Simulation summary

* KTaO3 (space group Pm-3m), -3% biaxial strain in the (001) plane: r2SCAN strain energy 41.97 meV per atom, ⟨σ∥⟩ (tension positive) -18.48 GPa
* Ge2SiN4 (space group P21/m, No. 11), +1.5% biaxial strain in the (001) plane: SevenNet-0 (machine-learned potential) strain energy 5.426 meV per atom, ⟨σ∥⟩ (tension positive) 4.771 GPa